Calculated properties

At the r2SCAN+rVV10 level, the reaction O-H* + SiH(NMe2)3 → O-SiH(NMe2)2* + HNMe2 (first ligand exchange) on hydroxylated wurtzite ZnO(10-10), with 3.0 terminal OH, 3.0 bridging OH and 3.0 H2O per nm² (1.34 nm² cell) (remark: this method missed its lab check on barriers; a higher saddle may lie on the way; a lower path may exist) shows an activation energy from the adsorbed state of 0.46 eV and a transition-state energy relative to the separated reactants of -0.40 eV.
At the HSE level, Ga on As's site next to a vacancy of As in zinc-blende GaAs (F-43m) (charge 0, spin 1/2, about C1 symmetry, nucleus: As with 4 Ga at 2.45 to 2.47 Å, 4.21 Å from the atom with the most spin) (remark: the isotropic part lacks core polarization; in a test radical the isotropic part was over 25% off the all-electron value) shows a ⁷⁵As A-tensor principal value closest to zero of 16.9 MHz, a ⁷⁵As principal hyperfine coupling constant of intermediate magnitude of 18.4 MHz and a ⁷⁵As principal hyperfine coupling constant of largest magnitude of 44.4 MHz.
At the HSE06 on r2SCAN geometries level, 3C-SiC (F-43m) with B on 1.56% of the Si sites (7.6×10²⁰ cm⁻³) (periodic array of neutral dopants, at the undoped r2SCAN lattice, no spin-orbit coupling) (remark: not checked against measurements) shows a Fermi level depth below the valence band maximum (undoped host, rigid-band approximation, same hole concentration) of 0.099 eV and a DOS at the Fermi level in the rigid-band approximation (undoped host, same hole density) of 1e+22 per eV per cm³.
At the transition-state theory on RPBE//r2SCAN+rVV10 level, the reaction SiH3Cl(g) → SiH2Cl* + H* (dissociative adsorption) at the two atoms of the upper terrace's last dimer (bare Si and bare Si) on stepped silicon (001)-(2×1) surface, rebonded SB edge structure, all other surface sites capped by H (in-plane supercell area 4.73 nm²) (remark: r2SCAN+rVV10 missed its lab check on barriers) shows a log10 of the rate in s⁻¹ per unoccupied site for gas-phase reactant at 1 Torr crossing the barrier at 400 °C of -1.7, a log10 of the rate in s⁻¹ per unoccupied site for gas-phase reactant at 1 Torr crossing the barrier at 600 °C of -0.9, a log10 of the rate in s⁻¹ per unoccupied site for gas-phase reactant at 1 Torr crossing the barrier at 800 °C of -0.3 and a log10 of the rate in s⁻¹ per unoccupied site for gas-phase reactant at 1 Torr crossing the barrier at 1000 °C of 0.1.
At the DD-PBE0 on HSE06 geometries level, Sc on Hf's site next to Si on Hf's site in HfZrO4 (Pc) (polar orthorhombic phase, Hf and Zr in alternate (001) planes, charge 0, spin 1/2, about C1 symmetry, nucleus: O with 1 Si at 1.76 Å, 1 Zr at 2.50 Å and 1 Sc at 2.80 Å, with the most spin) (remark: a lower, rearranged state exists) shows a ¹⁷O hyperfine coupling (A$_{xx}$ + A$_{yy}$ + A$_{zz}$)/3 of -45.0 MHz, an electron–nuclear dipolar coupling constant T for ¹⁷O (A∥ = A$_{iso}$ + 2T) of -112 MHz, an eQV_zz/h at the ¹⁷O nucleus of -10.9 MHz and a Voronoi spin population of the atom of 0.713 electrons.
At the optB88-vdW//rev-vdW-DF2 level, the reaction TaH(NH2)Cp2* → TaHCp2(NH)* + H* on N-terminated ε-TaN(10-11) (remark: this method puts whole depositions too far uphill; an adsorbate's ring lies on the surface, and has nearly left its metal) shows a reaction energy for separately adsorbed reactants and products of -1.49 eV.
According to PBE0-D3(BJ)//ωB97X-D3(BJ), the gas-phase dissociative ionization e⁻ + YCl2(NMe2) → YCl2⁺ + NMe2 + 2 e⁻ (remark: not checked against measurements) has a 0 K thermochemical threshold energy of 10.24 eV.
According to LAK ΔSCF on r2SCAN geometries, an O atom (neighbours In at 2.19 Å (which has 6 O), In at 2.20 Å (6 O), In at 2.24 Å (6 O), In at 2.36 Å (6 O), In at 2.46 Å (6 O)) in amorphous In-Ga-Zn oxide (In:Ga:Zn = 4:1:1) (defect-free, quenched sample 6) (remark: not checked against measurements; a learned potential made the glass) has an O 1s core-level binding energy shift relative to the O average in the defect-free film of 0.00 eV.
At the CCSD(T)//ωB97X-D3(BJ) level, the bimolecular gas-phase exchange GeH(CH$_{3}$)$_{3}$ + Al(CH$_{3}$)$_{3}$ → Ge(CH$_{3}$)$_{4}$ + AlH(CH$_{3}$)$_{2}$ (remark: not checked against measurements) shows an enthalpy of reaction at 298 K of 7.8 kJ mol⁻¹.
According to r2SCAN+rVV10, the etch step (*Ge)GeF3 + HF(g) → *GeH + GeF4(g) (HF breaking the last Ge-Ge back bond; once the site has reacted with 2 F2) on Si$_{0.5}$Ge$_{0.5}$(100) (2×1) reconstruction with one F on each atom of the dimers (1.22 nm² slab cell) (remark: this method missed its lab check on barriers; one random arrangement of the alloy) has an activation energy from the adsorbed state of 1.94 eV, a transition-state energy relative to the separated reactants of 1.44 eV and an E$_{TS}$ − E$_{products}$(ads) of 1.58 eV.
According to r2SCAN molecular dynamics, one impact of a neutral 25 eV Br atom on rearranged amorphous Si$_{3}$N$_{4}$ with F and NH (0° incidence (along the normal), aimed 0.1 Å from the top Si atom, passing an F 0.6 Å above the top at 0.69 Å and an Si 0.8 Å below the top at 0.10 Å, slab temperature 0 K, depths from the uppermost host atom, positive into the slab) (remark: one trajectory, not a mean; a learned potential made the glass) has an E$_{kin}$ of the slab at 1.2 fs of 0.00 eV, an E$_{kin}$ of the slab at 9.3 fs of 0.00 eV, an E$_{kin}$ of the slab at 17.4 fs of 0.01 eV, an E$_{kin}$ of the slab at 25.5 fs of 0.83 eV, an E$_{kin}$ of the slab at 29.2 fs of 2.93 eV and an E$_{kin}$ of the slab at 35.3 fs of 8.24 eV.
At the HSE level, Pb on Al's site in Al2SbAs (P-4m2) (an ordered alloy) (remark: this method missed its lab check on levels) shows a full width at half maximum of the emission band at 300 K for hole capture at charge 0 of 0.28 eV.